Calculated properties

| formula | space group | method | remark | ΔE_mix vs. Pmmm Hf2TiGeO8 and Pmmm Zr2TiGeO8 [meV/atom] |
|---|---|---|---|---|
| HfZrTiGeO8 | Pmmm | HSE03 | doubtful: it includes the strain energy of another functional's geometry | 0.073 |